DFT results

When a Ga atom (neighbours O at 1.86, 1.90, 1.91 and 1.94 Å; nearest metal Zn at 2.94 Å; 2.05 Å from the defect) at an O vacancy (charge +1; the missing O was bonded to 2 In and 2 Ga; nearest metals In at 2.0 Å, Ga at 2.1 Å, Ga at 2.3 Å, In at 2.6 Å and Zn at 2.9 Å) in glassy InGaZnO₄ is calculated with HSE06 on r2SCAN geometries (remark: not checked against measurements; a learned potential made the glass; it may ionize in a larger cell; this method's Ga and In couplings were 30 to 70% too small in two measured radicals; the isotropic part lacks core polarization; this form is never the stable one in HSE06), the isotropic ⁶⁹Ga hyperfine coupling is 280 MHz, the principal ⁶⁹Ga hyperfine value (smallest in size) is 256 MHz, the principal ⁶⁹Ga hyperfine value (middle in size) is 259 MHz and the principal ⁶⁹Ga hyperfine value (largest in size) is 324 MHz.
When a Ga atom (neighbours O at 1.86, 1.91, 1.92, 1.92 and 2.09 Å; nearest metal Ga at 2.85 Å; 3.89 Å from the defect) at an O vacancy (charge +1; the missing O was bonded to 3 Ga; nearest metals Ga at 1.6 Å, Ga at 2.8 Å, Ga at 2.9 Å, Ga at 3.2 Å and Ga at 3.3 Å) in glassy Ga₂O₃ is calculated with HSE06 on r2SCAN geometries (remark: not checked against measurements; a learned potential made the glass; this method's Ga and In couplings were 30 to 70% too small in two measured radicals; the isotropic part lacks core polarization; this form is never the stable one in HSE06), the isotropic ⁶⁹Ga hyperfine coupling is 23.8 MHz, the principal ⁶⁹Ga hyperfine value (smallest in size) is 23.2 MHz, the principal ⁶⁹Ga hyperfine value (middle in size) is 23.7 MHz and the principal ⁶⁹Ga hyperfine value (largest in size) is 24.6 MHz.